Calculated properties

Calculations on CoSi2 in No. 225 (0.2 at% Si above stoichiometry) with PBEsol + transition-state theory with r2SCAN vibrations (remark: the same calculation in r2SCAN missed its lab check on diffusion in compounds; the vibrations may not be converged with the k-points; a lower path may exist) yield a log10 of the net-transport (not tracer) diffusivity of whole formula units in cm²/s at 100 °C of -43.5, a log10 of the net-transport (not tracer) diffusivity of whole formula units in cm²/s at 300 °C of -29.7 and a log10 of the net-transport (not tracer) diffusivity of whole formula units in cm²/s at 400 °C of -25.9. With PBEsol + transition-state theory with r2SCAN vibrations, we obtain for Pd2Si in No. 189 (at stoichiometry) (remark: the same calculation in r2SCAN missed its lab check on diffusion in compounds; the vibrations may not be converged with the k-points; the crystal distorts easily, so it may depend on the cell; may be far off, as the crystal is nearly unstable; a lower path may exist) a log10 of the net-transport (not tracer) diffusivity of whole formula units in cm²/s at 100 °C (along c) of -31.0, a log10 of the net-transport (not tracer) diffusivity of whole formula units in cm²/s at 300 °C (along c) of -21.4 and a log10 of the net-transport (not tracer) diffusivity of whole formula units in cm²/s at 400 °C (along c) of -18.8.